DFT results

InGeS3 (C2/m) was studied in rVV10, where its Hill shear modulus equals 14.86 GPa, its Young's modulus E in the Hill approximation equals 38.97 GPa and its Poisson's ratio from the Hill-averaged bulk and shear moduli equals 0.312. SnPtO4 (P2/m) was studied in MACE-MPA-0 (machine-learned potential) (remark: doubtful), where its Hill shear modulus equals 72.03 GPa, its Young's modulus E in the Hill approximation equals 189.9 GPa, its Poisson's ratio from the Hill-averaged bulk and shear moduli equals 0.318, its longitudinal wave velocity of the polycrystalline aggregate equals 5.579 km/s, its polycrystalline transverse sound velocity equals 2.881 km/s and its Debye temperature from elastic constants equals 418.9 K. Cu2Y3Zn (No. 123) was studied in PET-MAD-S 1.6 (machine-learned potential), where its Hill shear modulus equals 33.33 GPa, its Young's modulus E in the Hill approximation equals 85.72 GPa, its elastic stiffness c11 equals 111.3 GPa, its elastic stiffness c12 equals 43.64 GPa, its elastic stiffness c13 equals 45.28 GPa and its elastic stiffness c33 equals 109.2 GPa. Within PET-MAD-S 1.6 (machine-learned potential), Al3GaInSb5 (No. 44) is found to have a Hill shear modulus of 25.01 GPa, a Young's modulus E in the Hill approximation of 64.05 GPa, a Poisson's ratio from the Hill-averaged bulk and shear moduli of 0.281, an estimated Vickers hardness (empirical correlation) of 3.776 GPa, a longitudinal wave velocity of the polycrystalline aggregate of 4.147 km/s and a polycrystalline transverse sound velocity of 2.290 km/s. Within MACE-MPA-0 (machine-learned potential), HfN4Ti2Zr (No. 156) is found to have a Hill shear modulus of 153.8 GPa, a Young's modulus E in the Hill approximation of 383.1 GPa, an elastic stiffness c11 of 489.9 GPa, an elastic stiffness c12 of 140.6 GPa, an elastic stiffness c13 of 119.3 GPa and an elastic stiffness c33 of 517.4 GPa. CuIr2Rh2 (No. 8) was studied in PET-OMat-S (machine-learned potential), where its Hill shear modulus equals 123.5 GPa, its Young's modulus E in the Hill approximation equals 318.1 GPa, its maximum phonon frequency at Γ (simulation cell) equals 214.2 cm^-1, its Poisson's ratio from the Hill-averaged bulk and shear moduli equals 0.288, its longitudinal wave velocity of the polycrystalline aggregate equals 5.143 km/s and its polycrystalline transverse sound velocity equals 2.805 km/s. BaSrBiTaO6 (R3) was studied in SevenNet-0 (machine-learned potential), where its Hill shear modulus equals 42.88 GPa, its Young's modulus E in the Hill approximation equals 114.0 GPa, its maximum phonon frequency at Γ (simulation cell) equals 733.3 cm^-1, its alloy formation enthalpy from the R-3 parent compounds Ba2BiTaO6 and Sr2BiTaO6 equals 5.748 meV/atom, its Poisson's ratio from the Hill-averaged bulk and shear moduli equals 0.329 and its longitudinal wave velocity of the polycrystalline aggregate equals 4.753 km/s. Within MACE-MPA-0 (machine-learned potential), SrYZn (No. 129) is found to have a Hill shear modulus of 13.00 GPa, a Young's modulus E in the Hill approximation of 33.65 GPa, an elastic stiffness c11 of 40.76 GPa, an elastic stiffness c12 of 18.54 GPa, an elastic stiffness c13 of 22.82 GPa and an elastic stiffness c33 of 35.27 GPa. Al2As4Ga3Sb (No. 160) was studied in GGA-PBEsol, where its Hill shear modulus equals 36.77 GPa, its Young's modulus E in the Hill approximation equals 92.73 GPa, its elastic stiffness c11 equals 118.0 GPa, its elastic stiffness c12 equals 40.92 GPa, its elastic stiffness c13 equals 33.02 GPa and its elastic stiffness c33 equals 131.8 GPa. Cd4Zn2Se5Te (P3m1) was studied in PET-OMat-S (machine-learned potential), where its Hill shear modulus equals 16.18 GPa, its Young's modulus E in the Hill approximation equals 43.26 GPa, its elastic stiffness c11 equals 63.60 GPa, its elastic stiffness c12 equals 33.78 GPa, its elastic stiffness c13 equals 30.87 GPa and its elastic stiffness c33 equals 81.95 GPa. AgScZr2 (No. 99) was studied in MACE-MPA-0 (machine-learned potential), where its Hill shear modulus equals 32.78 GPa, its Young's modulus E in the Hill approximation equals 86.45 GPa, its elastic stiffness c11 equals 130.2 GPa, its elastic stiffness c12 equals 37.35 GPa, its elastic stiffness c13 equals 68.75 GPa and its elastic stiffness c33 equals 105.3 GPa. Au3NbSe3Te (No. 160) was studied in PET-OMAD-S (machine-learned potential), where its Hill shear modulus equals 13.10 GPa, its Young's modulus E in the Hill approximation equals 34.18 GPa, its elastic stiffness c11 equals 44.64 GPa, its elastic stiffness c12 equals 21.71 GPa, its elastic stiffness c13 equals 21.42 GPa and its elastic stiffness c33 equals 44.44 GPa. Within r²SCAN, SrAuO2 (C2/m) is found to have a Hill shear modulus of 34.83 GPa, a Young's modulus E in the Hill approximation of 92.88 GPa, a Poisson's ratio from the Hill-averaged bulk and shear moduli of 0.333, a longitudinal wave velocity of the polycrystalline aggregate of 4.103 km/s and a polycrystalline transverse sound velocity of 2.052 km/s. Within PET-OMat-S (machine-learned potential), Al4YZr5 (No. 123) is found to have a Hill shear modulus of 41.47 GPa, a Young's modulus E in the Hill approximation of 107.3 GPa, an elastic stiffness c11 of 126.8 GPa, an elastic stiffness c12 of 67.21 GPa, an elastic stiffness c13 of 62.53 GPa and an elastic stiffness c33 of 140.6 GPa. Within PET-OMat-S (machine-learned potential), Mg2CdBN3 (P63/mmc) is found to have a Hill shear modulus of 30.19 GPa, a Young's modulus E in the Hill approximation of 81.94 GPa, an elastic stiffness c11 of 135.8 GPa, an elastic stiffness c12 of 94.77 GPa, an elastic stiffness c13 of 45.92 GPa and an elastic stiffness c33 of 216.6 GPa. Within PET-OMat-S (machine-learned potential), CsNa2Sb (No. 225) is found to have a Hill shear modulus of 6.24 GPa, a Young's modulus E in the Hill approximation of 16.64 GPa, an elastic stiffness c11 of 32.54 GPa, an elastic stiffness c12 of 8.67 GPa, an elastic stiffness c44 of 3.92 GPa and a Poisson's ratio from the Hill-averaged bulk and shear moduli of 0.333. CdMg2S4Zn (No. 121) was studied in PET-OMAD-S (machine-learned potential), where its Hill shear modulus equals 19.93 GPa, its Young's modulus E in the Hill approximation equals 53.96 GPa, its elastic stiffness c11 equals 77.87 GPa, its elastic stiffness c12 equals 54.75 GPa, its elastic stiffness c13 equals 53.43 GPa and its elastic stiffness c33 equals 75.64 GPa. Within GGA-PBEsol, CsO2RbZn (No. 107) is found to have a Hill shear modulus of 9.94 GPa, a Young's modulus E in the Hill approximation of 26.53 GPa, an elastic stiffness c11 of 33.77 GPa, an elastic stiffness c12 of 16.33 GPa and an elastic stiffness c13 of 23.84 GPa. Hg3S3TeZn (No. 31) was studied in Stillinger-Weber (force field), where its Hill shear modulus equals 23.70 GPa, its Young's modulus E in the Hill approximation equals 63.48 GPa, its Poisson's ratio from the Hill-averaged bulk and shear moduli equals 0.339, its longitudinal wave velocity of the polycrystalline aggregate equals 3.679 km/s, its polycrystalline transverse sound velocity equals 1.814 km/s and its Debye temperature from elastic constants equals 205.5 K. Within PET-MAD-S 1.6 (machine-learned potential), AsKLi2S4 (No. 121) is found to have a Hill shear modulus of 17.52 GPa, a Young's modulus E in the Hill approximation of 44.06 GPa, an elastic stiffness c11 of 59.67 GPa, an elastic stiffness c12 of 25.56 GPa, an elastic stiffness c13 of 19.24 GPa and an elastic stiffness c33 of 36.14 GPa. Within PET-OMat-S (machine-learned potential), IrNiSn4 (No. 166) is found to have a Hill shear modulus of 29.24 GPa, a Young's modulus E in the Hill approximation of 79.06 GPa, an elastic stiffness c11 of 122.9 GPa, an elastic stiffness c12 of 71.06 GPa, an elastic stiffness c13 of 72.39 GPa and an elastic stiffness c33 of 124.5 GPa. Within rVV10, AlF6Pt (No. 12) is found to have a Hill shear modulus of 24.20 GPa, a Young's modulus E in the Hill approximation of 62.13 GPa and a Poisson's ratio from the Hill-averaged bulk and shear moduli of 0.284. AgGa4InSSe4Te3 (No. 8) was studied in GGA-PBEsol, where its Hill shear modulus equals 16.66 GPa, its Young's modulus E in the Hill approximation equals 43.28 GPa, its maximum phonon frequency at Γ (simulation cell) equals 295.8 cm^-1, its alloy formation enthalpy from the P-42m parent compounds AgInGa4S4Se4 and AgInGa4Te4Se4 equals 3.095 meV/atom, its Poisson's ratio from the Hill-averaged bulk and shear moduli equals 0.299 and its longitudinal wave velocity of the polycrystalline aggregate equals 3.256 km/s. LiTaIrGa (F-43m) was studied in PET-OMat-S (machine-learned potential), where its Hill shear modulus equals 84.90 GPa, its Young's modulus E in the Hill approximation equals 220.6 GPa, its elastic stiffness c11 equals 245.3 GPa, its elastic stiffness c12 equals 151.6 GPa, its elastic stiffness c44 equals 126.3 GPa and its Poisson's ratio from the Hill-averaged bulk and shear moduli equals 0.299. Within PET-MAD-S 1.6 (machine-learned potential), Al4CdMgO8 (No. 216) is found to have a Hill shear modulus of 83.37 GPa, a Young's modulus E in the Hill approximation of 217.9 GPa, an elastic stiffness c11 of 250.9 GPa, an elastic stiffness c12 of 156.1 GPa, an elastic stiffness c44 of 121.6 GPa and a Poisson's ratio from the Hill-averaged bulk and shear moduli of 0.306. Ir2Pt (No. 71) was studied in PET-OMAD-S (machine-learned potential), where its Hill shear modulus equals 181.5 GPa, its Young's modulus E in the Hill approximation equals 456.0 GPa, its Poisson's ratio from the Hill-averaged bulk and shear moduli equals 0.257, its longitudinal wave velocity of the polycrystalline aggregate equals 4.975 km/s, its polycrystalline transverse sound velocity equals 2.847 km/s and its Debye temperature from elastic constants equals 387.7 K. BrGaI2 (No. 8) was studied in BEEF-vdW, where its Hill shear modulus equals 2.80 GPa, its Young's modulus E in the Hill approximation equals 7.40 GPa and its Poisson's ratio from the Hill-averaged bulk and shear moduli equals 0.319. Within MACE-MPA-0 (machine-learned potential), NaCa2InBr6 (R3) is found to have a Hill shear modulus of 7.71 GPa, a Young's modulus E in the Hill approximation of 20.52 GPa, an elastic stiffness c11 of 31.27 GPa, an elastic stiffness c12 of 17.26 GPa, an elastic stiffness c13 of 15.57 GPa and an elastic stiffness c33 of 24.44 GPa. Within HSE, Ag2Na4ORb2S3 (No. 6) is found to have a Hill shear modulus of 5.26 GPa, a Young's modulus E in the Hill approximation of 14.40 GPa, a maximum phonon frequency at Γ (simulation cell) of 558.2 cm^-1, a Poisson's ratio from the Hill-averaged bulk and shear moduli of 0.369, a longitudinal wave velocity of the polycrystalline aggregate of 2.902 km/s and a polycrystalline transverse sound velocity of 1.323 km/s. Al4GaN5 (No. 44) was studied in SG4, where its Hill shear modulus equals 114.7 GPa, its Young's modulus E in the Hill approximation equals 289.2 GPa, its Poisson's ratio from the Hill-averaged bulk and shear moduli equals 0.261, its estimated Vickers hardness (empirical correlation) equals 17.32 GPa and its longitudinal wave velocity of the polycrystalline aggregate equals 9.550 km/s. Within GGA-PBEsol, CuIn2LiSeTe3 (No. 8) is found to have a Hill shear modulus of 16.00 GPa, a Young's modulus E in the Hill approximation of 42.29 GPa, a maximum phonon frequency at Γ (simulation cell) of 362.9 cm^-1, an alloy formation enthalpy from the I-42m parent compounds LiCuIn2Te4 and LiCuIn2Se4 of 5.344 meV/atom, a Poisson's ratio from the Hill-averaged bulk and shear moduli of 0.322 and a longitudinal wave velocity of the polycrystalline aggregate of 3.350 km/s. InMg2NbO6 (No. 146) was studied in MACE-MPA-0 (machine-learned potential), where its Hill shear modulus equals 71.81 GPa, its Young's modulus E in the Hill approximation equals 185.9 GPa, its elastic stiffness c11 equals 263.7 GPa, its elastic stiffness c12 equals 112.7 GPa, its elastic stiffness c13 equals 92.63 GPa and its elastic stiffness c33 equals 238.7 GPa.